First-principles data

Q: What does GGA-PBEsol give for Ga5As4Sb (R-3m) (remark: doubtful)?
A: The electronic density of states near the Fermi level (within about 0.2 eV) is 0.503 states/eV per atom.

Q: What does rigid-ion Morse (force field) give for GeSiO4 (Fdd2) (+1.5% uniaxial strain along [001])?
A: The cell volume per atom is 15.4 A^3/atom.

Q: What does r2SCAN+D3(BJ)-ATM give for C4H12I2CuN20 (P4nc)?
A: The magnetization M is 0.03 μB/atom.

Q: What does GGA-PBEsol give for Au3Ag4Ni2In3 intermetallic (P3m1)?
A: The E_form is 0.07 eV atom⁻¹.

Task: estimate the SevenNet-l3i5+D3(BJ) (machine-learned potential) result for MgHg4Zn2Se7 (magnesium mercury zinc selenide) (Imm2).
Answer: E_form -0.45 eV atom⁻¹

Q: What does PBEsol+SOC give for NiAg2Mn2O6 (R3)?
A: The magnetization M is 0.18 μB/atom.

Task: estimate the WC result for Pb2SnZnSe4 (Pm) (on the lattice of Pb2SnZnS4).
Answer: theoretical min. direct gap 1.063 eV

Task: estimate the SCAN result for Al2B3P4As (R3m) (-1% biaxial strain in the (0001) plane).
Answer: theoretical min. direct gap 1.830 eV

Q: What does HSE give for Sr2Zn2As3 (C2/m) (-3.6% biaxial strain in the (001) plane)?
A: The theoretical min. direct gap is 0.523 eV.

Task: estimate the PET-OMat-S (machine-learned potential) result for Ag9Cu (C2/m) (remark: without LO-TO splitting).
Answer: highest phonon wavenumber at q = 0 (without LO–TO splitting) 173 cm⁻¹

Q: What does MACE-MPA-0 (machine-learned potential) give for La2TbAg intermetallic (P4/mmm)?
A: The E_form is -0.11 eV atom⁻¹.

Q: What does MACE-MPA-0 (machine-learned potential) give for Mo4Rh3Ni3 intermetallic (P3m1) (remark: without LO-TO splitting)?
A: The highest phonon wavenumber at q = 0 (without LO–TO splitting) is 241 cm⁻¹.

Task: estimate the v2-sregTM result for Ca4Au2Se (calcium gold selenide) (P2_1/m).
Answer: electronic density of states near the Fermi level (within about 0.4 eV) 0.522 states/eV per atom

Task: estimate the DFT-LDA result for AlB2-type chromium diboride (+3% (0001) biaxial strain, out-of-plane dimension fixed).
Answer: orbital magnetic moment of the most magnetic element -0.015 Bohr magnetons, ΔE vs. the undeformed cell 31.13 meV/atom and ⟨σ∥⟩ (tension positive) 22.33 GPa

Task: estimate the r²SCAN result for TaIr5 intermetallic (C2/m) (same cell size and shape as TaPt5).
Answer: K0 263 GPa

Q: What does MACE-MPA-0 (machine-learned potential) give for CrCd3 (Pm-3m) (remark: not the ground state)?
A: The lowest zone-center optical phonon frequency (negative if imaginary) is 82.59 cm⁻¹.